We ran r2SCAN+rVV10 on free-standing GaTe monolayer with Zn at the Ga site (remark: such values missed their lab check) and found that its transition level ε(+1/0) measured from the VBM is -0.13 eV, its donor ionization energy (+1/0) is 1.98 eV, its absolute (+1/0) transition level (vacuum level = 0) is -5.67 eV, its acceptor ionization energy (0/-1) is 0.67 eV, its transition level ε(0/-1) measured down from the CBM is 1.17 eV and its absolute (0/-1) transition level (vacuum level = 0) is -4.86 eV.
When the initial uptake of Mo(C6H6)2 with no inhibitor on amorphous Si3N4 film surface (4.3 NH2/nm² and 4.3 NH/nm²) against amorphous SiO2 film surface (4.1 OH/nm²) (precursor supplied at 10 Pa) is calculated with transition-state theory on optB88-vdW//r2SCAN+rVV10 (no better than guessing on published processes) (remark: r2SCAN+rVV10 missed its lab check on sticking probabilities; first steps on ideal surfaces, not a film's selectivity; one patch of a glass that a learned potential made; the limits are for a further step that takes 1 s or no time; the slab has a lower form; this approach missed its lab check on selectivity; uptake on Si3N4 may be too low; uptake on SiO2 may be too low), the lower-bound log₁₀ uptake-rate ratio, Si3N4/SiO2, at 150 °C is -17.5, the lower-bound log₁₀ uptake-rate ratio, Si3N4/SiO2, at 250 °C is -14.5, the lower-bound log₁₀ uptake-rate ratio, Si3N4/SiO2, at 350 °C is -12.3, the upper bound on log10(r_Si3N4/r_SiO2) at 150 °C is -11.6, the upper bound on log10(r_Si3N4/r_SiO2) at 250 °C is -6.9 and the upper bound on log10(r_Si3N4/r_SiO2) at 350 °C is -3.7.